First-principles data

Formula; Space group; Case; Functional; Volume change [%]
AgCuCl₂; R3m, rhombohedral; pressure: 3 GPa; DFT-PBE; -7.417
TiWCN; P3; at 5 GPa; DFT-PBE; -1.885
Ba₂HgB₂O₆; R3̄m, rhombohedral; pressure: 8 GPa; DFT-PBE; -8.815
Pb3Ti2SnO9; P4/mmm; at 3 GPa; DFT-r2SCAN; -1.559
SnNiPF; P4/mmm; at 4 GPa; DFT-PBE; -5.806
SnTiC₂; R3̄m, rhombohedral; pressure: 1.5 GPa; DFT-PBEsol; -0.699
ordered Hf₀.₅Zr₀.₅O₂; P4/mmm, tetragonal; pressure: 4 GPa; DFT-PBE; -1.573
Ca₂TiSnO₆; P4/mmm, tetragonal; pressure: 9 GPa; DFT-r2SCAN; -4.378
Sc₂O₃ (scandium oxide); R3̄c, rhombohedral; pressure: 6 GPa; DFT-PBEsol; -3.036
Ni₂SnBi; P6̄m2, hexagonal; pressure: 16 GPa; DFT-r2SCAN; -10.28
TaNbIn2Se4; P-6m2; at 3 GPa; DFT-PBEsol; -5.008
2H-WSe2; P63/mmc; at 1.5 GPa; PBE+D3(BJ); -2.603
RhCuAl4; P4/mmm; at 12 GPa; DFT-PBEsol; -8.561
ordered ZnS₀.₈₇₅Se₀.₁₂₅; P3m1, trigonal; pressure: 15 GPa; DFT-PBEsol; -13.26
ordered GaTe₀.₅Se₀.₅; P6̄m2, hexagonal; pressure: 3 GPa; PBE+D3(BJ); -7.702
ordered SnS₀.₅Se₁.₅; P3m1, trigonal; pressure: 6 GPa; PBE+D3(BJ); -11.36
PbCdSeTe; R3m, rhombohedral; pressure: 1.5 GPa; DFT-r2SCAN; -2.611
ZrWSiN; R3m, rhombohedral; pressure: 20 GPa; DFT (LDA); -7.619
Pb₂ZnF₆; I4/mmm, tetragonal; pressure: 5 GPa; rVV10; -5.743
W3Mo5N8; P-3m1; at 12 GPa; DFT-r2SCAN; -2.934
1T-titanium diselenide; -; pressure: 4 GPa; PBE+D3(BJ); -6.862
NiZnSn₂; P3̄m1, trigonal; pressure: 7.5 GPa; DFT-PBEsol; -6.872
PbRuP2; R3m; at 2 GPa; DFT-PBEsol; -2.336
Sn3ZnO4; R3m; at 2 GPa; rev-vdW-DF2; -3.339
LuMn₄Al₈; I4/mmm, tetragonal; pressure: 8 GPa; DFT-PBEsol; -4.864
Ba2InNbO6; P4/mmm; at 3 GPa; DFT-PBE; -2.157
SrAl₂ZrO₆; R32, rhombohedral; pressure: 16 GPa; DFT-PBEsol; -7.023
ordered Ti₀.₂₅Zr₀.₇₅O₂; I4/mmm, tetragonal; pressure: 4 GPa; DFT-r2SCAN; -1.490
Ba3Mg2Bi3; P-4m2; at 4.5 GPa; DFT-PBE; -16.52
TiCu; P-6m2; at 10 GPa; DFT-PBEsol; -6.802
Bi₂FeAlO₆; P4/mmm, tetragonal; pressure: 4.5 GPa; DFT-PBEsol; -2.168
IrPd₃; P6̄m2, hexagonal; pressure: 6 GPa; DFT (LDA); -2.119